DFT results

crystal	case	theory	remark	result
one HF molecule on free-standing pristine hexagonal bilayer SiO2	in its well within the opening	r2SCAN+rVV10	-	calculated band gap at Γ for a periodic sheet of 84 atoms 6.12 eV
free-standing monolayer h-BN with a four-atom hole (one N and its three neighbours) whose 6 rim atoms each carry one H	in a periodic sheet of 74 atoms	HSE06-D3(BJ) on r2SCAN+rVV10 geometries	-	calculated gap between the filled and empty levels at Γ 5.49 eV
one Xe atom on free-standing monolayer h-BN with a four-atom hole (one N and its three neighbours) whose 6 rim atoms are replaced by O	at the transition state for passing through	r2SCAN+rVV10	-	calculated band gap at Γ for a periodic sheet of 68 atoms 4.60 eV
one H2O molecule on free-standing monolayer 1H-MoS2 with one S vacancy in the upper face	in its physisorption well on the upper side	HSE06-D3(BJ) on r2SCAN+rVV10 geometries	-	calculated band gap at Γ for a periodic sheet of 80 atoms 1.72 eV
single Kr atom on freestanding pristine hexagonal 2L-SiO2	in its well within the opening	HSE06-D3(BJ) on r2SCAN+rVV10 geometries	-	calculated band gap at Γ for a periodic sheet of 84 atoms 7.42 eV
single selenium atom on a perfect, unsupported monolayer of hexagonal BN	at the transition state for permeation	r2SCAN+rVV10	bonds of the sheet break open	calculated band gap at Γ for a periodic sheet of 72 atoms 3.70 eV
one Ar atom on free-standing pristine monolayer h-BN	in its physisorption well	r2SCAN+rVV10	-	calculated band gap at Γ for a periodic sheet of 72 atoms 5.17 eV